CuVF4 [P21/c] was studied in r2SCAN+U (remark: the magnetic order is undecided), where its largest atomic moment equals 1.56 μB, its magnetisation equals 0.28 T and its lead of parallel spins over the best other order equals 0.5 meV per magnetic atom. MgNi2Bi [P-3] was studied in r2SCAN+rVV10 (remark: the magnetic order is undecided), where its largest atomic moment equals 0.74 μB, its magnetisation equals 0.13 T, its size of the spin polarisation at Fermi level equals 29 % and its lead of parallel spins over the best other order equals 0.0 meV per magnetic atom. Bi3Fe2SbO10 [P21] was studied in r2SCAN+U+rVV10, where its largest atomic moment equals 3.94 μB, its magnetisation equals 0.00 T and its lead of parallel spins over the best other order equals -176.8 meV per magnetic atom. Y12Fe5Pb [Immm] was studied in DFT (LDA) (remark: the magnetic order is undecided), where its largest atomic moment equals 0.47 μB, its magnetisation equals 0.03 T, its size of the spin polarisation at Fermi level equals 16 % and its lead of parallel spins over the best other order equals 2 meV per magnetic atom.